DFT results

Task: estimate the PBEsol on r2SCAN geometries result for Y substituting for Zr in amorphous ZrB2 (mean value over the sites sampled) (remark: not checked against measurements; a learned potential made the glass; sites were chosen for an easy hop of the host's atom).
Answer: binding energy to a neighboring Zr vacancy (positive = attractive) 0.13 eV, vacancy-mediated migration barrier into an adjacent Zr vacancy 1.05 eV and vacancy-mechanism activation energy referenced to Zr self-diffusion, ΔEm − Eb with Eb positive for attraction -0.70 eV

Q: What does r2SCAN give for Bi substituting for Zr in amorphous Ni50Zr50 (mean value over the sites sampled) (remark: not checked against measurements; a learned potential made the glass; only 2 sites gave a value; sites were chosen for an easy hop of the host's atom)?
A: The binding energy to a neighboring Zr vacancy (positive = attractive) is 0.09 eV and the vacancy-mediated migration barrier into an adjacent Zr vacancy is 0.17 eV.